Sc2Co3Al (P63/mmc)
functional: r²SCAN
cell volume per atom: 14.6 Å³/atom

Ca2MgPt4Zn3 (P-4m2)
functional: r²SCAN
calculated bandgap: 0.00 eV

Zr5Ir6In (Immm)
functional: r²SCAN
ε2^inter(3 eV): 18
ε2^inter(5 eV): 13

Mg4Al3 (P6/mmm)
functional: r²SCAN
volume-normalised absorption cross-section of a small spherical particle in water over 400–700 nm: 6.0 μm²/μm³
volume-normalised absorption cross-section of a small spherical particle in water over 700–1350 nm: 1.2 μm²/μm³

RaTaF7 (P21/m)
functional: r²SCAN
cell volume per atom: 15.3 Å³/atom

Mn2Am2O7 (Fd-3m)
functional: r2SCAN+U
unscreened Drude ħω_p: 1.46 eV
solar energy absorption of an opaque layer: 73 %
visible light transmittance of a 10 nm film: 73 %
mean imaginary part of the interband dielectric function from 800 to 2500 nm: 10

CaTcO4Br (C2/m)
functional: r²SCAN
heat of formation: -2.01 eV per atom

La3Nb8O24 (C2/m)
functional: r²SCAN
cell volume per atom: 14.0 Å³/atom